First-principles data

Calculations on Sn₂Si₇C (space group R3m) (-0.75% biaxial strain parallel to (0001)) with PBEsol yield a calculated energy band gap of 0.00 eV.